Computed values

| crystal | symmetry | case | functional | remark | result |
|---|---|---|---|---|---|
| cubic Cu2O | Pn-3m | sodium-for-copper substitution neighboring a sodium-for-copper substitution (NaCu–NaCu), charge 0, atom: Na with 4 O at 2.19 to 2.44 Å, part of the defect | PBEsol ΔSCF on r2SCAN geometries | such values missed their lab check, which had only other elements | Na 1s XPS chemical shift vs. Na on the Cu site (q = 0) -0.11 eV |
| Be-doped BAs (F-43m, 5.7×10²⁰ cm⁻³, 1.56% of B sites substituted) | - | periodic array of neutral dopants, at the undoped r2SCAN lattice, no spin-orbit coupling | HSE06 on r2SCAN geometries | this method missed its lab check | computed bandgap shift of the undoped host with the same number of holes and a uniform compensating background -0.012 eV; optical effective mass m*_opt of the dopant-free host with as many holes and a uniform neutralizing background 0.331 m_0; unscreened plasma energy of the undoped host at the same hole concentration with a jellium background 1.54 eV |
| Mo_Al at the Σ5 (210)[001] STGB of CsCl-type RuAl | - | substituting on the most compressed Al site, one solute atom per 1.19 nm² | r2SCAN meta-GGA | not checked against measurements | solute binding energy relative to a substitutional site in bulk RuAl, negative if bound 1.20 eV |
| 4H-SiC | - | beryllium-for-silicon substitution neighboring a nitrogen-for-carbon substitution (BeSi–NC), in its lowest form at each charge | r2SCAN meta-GGA | not checked against measurements | relaxation volume in charge state 0 -3.9 Å³; strain derivative of the formation energy in charge state 0 under tensile biaxial strain in the (001) plane 133 meV/%; lowest slope of formation energy vs. tensile strain among defect orientations, uniaxial stress along [100], charge 0 17 meV/%; dE_f/dε for uniaxial stress ∥ [100] (ε > 0 in tension, q = 0, max. over orientations) 72 meV/% |